Computed values

Task: estimate the SevenNet-0+D3(BJ) (machine-learned potential) result for a sulfur substitutional on oxygen (S_{O}) (site 2 of 4) in Ba4Ti3O10 (space group Fmm2, No. 42) (1 in every 20 substituted).
Answer: ΔE_sub 2.12 eV